Simulation summary

Compound	System	Functional	Remark	Adsorption energy before reaction (negative if bound) [eV]	Reaction energy (from the separated reactants to the separated products) [eV]	Reaction energy (from the separated reactants to the adsorbed products, before desorption) [eV]	Desorption energy of the gaseous product [eV]
hydroxylated α-Al2O3(0001), with 15.3 bridging OH per nm²	reaction O-AlMe(OiPr)* + H2O2 → O-Al(OMe)(OiPr)* + H2O (oxidant's insertion; following O-H* + AlMe2(OiPr) → O-AlMe(OiPr)* + CH4; the grafted Al is bonded to one O and one OH of the surface), 1.37 nm² cell	HSE06-D3(BJ)//r2SCAN+rVV10	not checked against measurements	-0.94	-3.95	-4.63	0.68
α-cristobalite SiO2(101) with 4.9 single silanols per nm²	reaction O-Sb(OEt)2* + H → O-Sb(OEt)(OCHMe)* + H2 (hydrogen abstraction by a radical; following O-H* + Sb(OEt)3 → O-Sb(OEt)2* + EtOH; the grafted Sb is bonded to one O of the surface), 1.63 nm² cell	HSE06-D3(BJ)//r2SCAN+rVV10	not checked against measurements	0.05	-0.31	-0.38	0.07